Simulation summary

Ga-Zn-O in the amorphous phase (Ga:Zn at. ratio 1:1), Zn atom (neighbours O at 1.93, 1.94, 1.96 and 2.28 Å; nearest metal Zn at 2.84 Å; 2.06 Å from the defect) at an O vacancy (charge +1; the missing O was bonded to 1 Ga and 3 Zn; nearest metals Zn at 1.9 Å, Zn at 2.0 Å, Zn at 2.1 Å, Ga at 2.1 Å and Ga at 3.2 Å) by HSE06 on r²SCAN geometries (remark: not checked against measurements; a learned potential made the glass; the isotropic part lacks core polarization; this form is never the stable one in HSE06) → isotropic value of the ⁶⁷Zn hyperfine A tensor 69.5 MHz, principal ⁶⁷Zn HFCC (smallest in magnitude) 64.9 MHz, principal value of A(⁶⁷Zn) with the second-largest magnitude 66.3 MHz, zinc-67 principal hyperfine parameter A of largest magnitude 77.2 MHz
In-Ga-Zn oxide (amorphous, 1:1:4 metal atomic ratio), Zn atom (neighbours O at 1.96, 2.00 and 2.07 Å; nearest metal Zn at 2.71 Å; 1.64 Å from the defect) with the most spin in its sphere at an O vacancy (charge +1; the missing O was bonded to 1 In and 2 Zn; nearest metals Zn at 1.6 Å, Zn at 1.7 Å, Zn at 2.7 Å, In at 3.0 Å and In at 3.1 Å) by LAK on r²SCAN geometries (remark: not checked against measurements; a learned potential made the glass; it may ionize in a larger cell; the isotropic part lacks core polarization; this form is never the stable one in HSE06) → isotropic value of the ⁶⁷Zn hyperfine A tensor 348 MHz, principal ⁶⁷Zn HFCC (smallest in magnitude) 336 MHz, principal value of A(⁶⁷Zn) with the second-largest magnitude 338 MHz, zinc-67 principal hyperfine parameter A of largest magnitude 369 MHz
Ga-Zn-O in the amorphous phase (Ga:Zn at. ratio 1:5), Zn atom (neighbours O at 1.87, 1.94 and 2.02 Å; nearest metal Zn at 2.65 Å; 2.05 Å from the defect) at an O vacancy (charge +1; the missing O was bonded to 1 Ga and 3 Zn; nearest metals Zn at 1.4 Å, Zn at 2.1 Å, Zn at 2.2 Å, Ga at 2.3 Å and Zn at 3.4 Å) by LAK on r²SCAN geometries (remark: not checked against measurements; a learned potential made the glass; the isotropic part lacks core polarization; this form is never the stable one in HSE06) → isotropic value of the ⁶⁷Zn hyperfine A tensor 171 MHz, principal ⁶⁷Zn HFCC (smallest in magnitude) 158 MHz, principal value of A(⁶⁷Zn) with the second-largest magnitude 161 MHz, zinc-67 principal hyperfine parameter A of largest magnitude 193 MHz
reduced-density amorphous InGaZnO<sub>4</sub> (ρ = 5.53 g cm⁻³), Zn atom (neighbours O at 1.88, 1.89 and 1.95 Å; H at 1.82 Å; nearest metal Ga at 3.09 Å; 1.82 Å from the defect) at interstitial H (charge 0; as H on metal; nearest metals Zn at 1.7 Å, Zn at 1.8 Å, Ga at 3.1 Å, Zn at 3.4 Å and Ga at 3.6 Å) by r²SCAN (remark: a learned potential made the glass; the structure isn't a minimum in HSE06; the isotropic part lacks core polarization; this form is never the stable one in HSE06) → isotropic value of the ⁶⁷Zn hyperfine A tensor -43.9 MHz, principal ⁶⁷Zn HFCC (smallest in magnitude) -32.9 MHz, principal value of A(⁶⁷Zn) with the second-largest magnitude -44.9 MHz, zinc-67 principal hyperfine parameter A of largest magnitude -53.8 MHz
In-Zn-O in the amorphous phase (In:Zn at. ratio 1:2), metal with the most spin at interstitial H (charge 0; with a neutral H atom or a hole on O) by r²SCAN (remark: a learned potential made the glass; the isotropic part lacks core polarization; such forms are almost never the stable ones; some sites aren't minima in HSE06; most sites ionize in HSE06) → isotropic ⁶⁷Zn hyperfine coupling (mean over 12 sites where that is Zn) -36.0 MHz, isotropic ⁶⁷Zn hyperfine coupling (lowest of 12 sites where that is Zn) -67.0 MHz, isotropic ⁶⁷Zn hyperfine coupling (highest of 12 sites where that is Zn) 5.0 MHz, scatter (1σ) of the isotropic ⁶⁷Zn hyperfine coupling (over 12 sites where that is Zn) 22 MHz
In-Zn-O in the amorphous phase (In:Zn at. ratio 1:3), Zn atom (neighbours O at 1.98, 2.04, 2.09 and 2.35 Å; nearest metal Zn at 2.76 Å; 1.94 Å from the defect) at an O vacancy (charge +1; the missing O was bonded to 1 In and 3 Zn; nearest metals Zn at 1.9 Å, Zn at 1.9 Å, Zn at 2.5 Å, In at 2.6 Å and In at 3.3 Å) by r²SCAN (remark: not checked against measurements; a learned potential made the glass; it may ionize in a larger cell; the isotropic part lacks core polarization; this form is never the stable one in HSE06) → isotropic value of the ⁶⁷Zn hyperfine A tensor 192 MHz, principal ⁶⁷Zn HFCC (smallest in magnitude) 186 MHz, principal value of A(⁶⁷Zn) with the second-largest magnitude 187 MHz, zinc-67 principal hyperfine parameter A of largest magnitude 203 MHz
amorphous Ga-Zn oxide (Ga:Zn = 1:2), Zn atom (neighbours O at 1.94, 1.95, 1.96 and 1.97 Å; nearest metal Ga at 2.95 Å; 5.21 Å from the defect) at an O vacancy holding one H (charge 0; as H on metal; the missing O was bonded to 1 Ga and 3 Zn; nearest metals Ga at 2.0 Å, Zn at 2.0 Å, Zn at 2.3 Å, Zn at 2.6 Å and Ga at 3.5 Å) by LAK on r²SCAN geometries (remark: not checked against measurements; a learned potential made the glass; the isotropic part lacks core polarization; this form is never the stable one in HSE06) → isotropic value of the ⁶⁷Zn hyperfine A tensor 19.2 MHz, principal ⁶⁷Zn HFCC (smallest in magnitude) 18.0 MHz, principal value of A(⁶⁷Zn) with the second-largest magnitude 18.2 MHz, zinc-67 principal hyperfine parameter A of largest magnitude 21.4 MHz
amorphous In-Ga-Zn oxide (In:Ga:Zn = 5:1:6), Zn atom (neighbours O at 1.90, 1.96, 2.00 and 2.22 Å; nearest metal Zn at 3.02 Å; 2.61 Å from the defect) at interstitial H (charge 0; as H on metal; nearest metals Ga at 1.8 Å, Zn at 2.6 Å, Zn at 2.7 Å, Ga at 2.7 Å and In at 3.1 Å) by HSE06 on r²SCAN geometries (remark: a learned potential made the glass; the isotropic part lacks core polarization; this form is never the stable one in HSE06) → isotropic value of the ⁶⁷Zn hyperfine A tensor -11.4 MHz, principal ⁶⁷Zn HFCC (smallest in magnitude) -11.1 MHz, principal value of A(⁶⁷Zn) with the second-largest magnitude -11.4 MHz, zinc-67 principal hyperfine parameter A of largest magnitude -11.7 MHz